crystal, case, theory, remark, result
amorphous SiO2 with 4.1 OH per 100 Å² of surface, "reaction tBuCOOH → O2CtBu* + H* (by O-H scission, opening one of the surface's Si-O bonds; tBuCOOH = pivalic acid), 1.45 nm² cell, gas at 10 Pa", transition-state theory on r2SCAN+rVV10, "this method missed its lab check on sticking probabilities; one patch of a glass that a learned potential made; the product can fall back, so it assumes a further step that takes 1 s; the slab has a lower form; with estimated vibrations", "log10 of the net rate per site in s⁻¹ at 150 °C, ignoring competing reactions -6.1; log10 of the net rate per site in s⁻¹ at 250 °C, ignoring competing reactions -7.5; log10 of the net rate per site in s⁻¹ at 350 °C, ignoring competing reactions -8.7; log10 of the net rate per site in s⁻¹ at 450 °C, ignoring competing reactions -9.6"
gas-phase ion-pair formation e⁻ + Cu(vtms) → Cu⁻ + SiMe3(vinyl)⁺ + e⁻, vtms: vinyltrimethylsilane, CCSD(T)//ωB97X-D3(BJ), not checked against measurements, thermochemical threshold at 0 K 8.61 eV
polar orthorhombic (Pca21) ZrO2 with Sc on 6.25% of the cation sites and Mo on 3.12% of the cation sites, "stress-free, one quasi-random Zr29Sc2MoO64 cell", HSE06, not checked against measurements, VRH bulk modulus 179 GPa; polycrystalline shear modulus in the Hill approximation 97 GPa
non-crystalline In-Zn oxide of metal composition In:Zn = 1:1, "Zn atom (bonded to 4 O; 3.72 Å from the defect) at interstitial H (charge -1; as a hydroxyl; nearest metals In at 2.7 Å, In at 2.7 Å, In at 2.9 Å, In at 3.1 Å and Zn at 3.1 Å)", LAK on r2SCAN geometries, "such values missed their lab check; a learned potential made the glass; it may ionize in a larger cell; metals trap two of the electrons, and in HSE06 such forms are almost never as stable as charge +1; includes a lasting rearrangement of the glass", QCC C_Q for Zn-67 19.5 MHz
the gas-phase dissociative electron attachment e⁻ + CH2FCF2 → CF2⁻ + CH2F, "parent molecule: 1,1,2-trifluoroethyl radical", ωB97M-V//ωB97X-D3(BJ), not checked against measurements, thermochemical threshold at 0 K 2.19 eV
the reaction Co(acac)3* → Co(acac)2* + acac* on Co/Si-terminated CoSi(100), acac: acetylacetonate, r2SCAN+rVV10//rev-vdW-DF2, "the same calculation in rev-vdW-DF2 missed its lab check; the energy of spin polarization is rev-vdW-DF2's; may be too high, as its change with spin is borrowed; no saddle, and the path may rise further; the slab's lower magnetic state isn't used", "activation energy along the proposed path, from the adsorbed reactant 1.22 eV; barrier along the proposed path, relative to the gas-phase reactant -1.33 eV"
the gas-phase dissociation GaH3(C2H4)⁺ (rearranged) → GaH2(C2H4)⁺ + H, -, ωB97M-V//ωB97X-D3(BJ), not checked against measurements, dissociation energy at 0 K 1.54 eV
electron-impact production of Cl⁺ from gaseous SiCl with neutral Si and 2 free electrons in the final state, -, ωB97M-V//ωB97X-D3(BJ), not checked against measurements, thermochemical threshold at 0 K 17.45 eV
the 180° domain wall on (31-40) in wurtzite MgSe, "an IDB* with a kink every 3½ cells, whose step moves those kinks", r2SCAN, not checked against measurements, "wall energy 84 mJ/m²; energy barrier for domain-wall motion by one step, per unit area 46.2 mJ/m²; ΔP between the adjacent domains 100.4 μC/cm²"
gaseous TaF4Cl⁺, "doublet, cation of: chlorotetrafluorotantalum", ωB97X-D3(BJ), -, distance from the Ta centre to the nearest ligand F atom 1.808 Å; longest Ta(center)–F(ligand) distance 1.824 Å; tantalum–chlorine distance 2.733 Å; narrowest Cl–Ta–F angle 75 deg; largest Cl–Ta–F bond angle 176 deg; θ_min(F–Ta–F) 100 deg
single Co adatom on a pseudomorphic Co monolayer on Cu(100), -, r2SCAN+rVV10, this method missed its lab check on metal adatoms; the added element's arrangement is assumed, energy change on adsorbing an isolated atom on the surface (negative if bound) -4.282 eV
H at an interstitial site in amorphous In-Ga-Zn oxide (In:Ga:Zn = 4:1:1 at. ratio), "174-atom sample no. 2, Fermi level at the conduction band minimum, against ½H2", DD-PBE0, "a learned potential made the glass; the activation energy is too high, to judge by measurements", ΔE_f(min) + ΔE_m(long-range) for charge state +1 0.34 eV